First-principles data

Q: What does r²SCAN give for orthorhombic CuAu6Al2 in Fmmm?
A: The net spin moment is 0.00 μB/atom.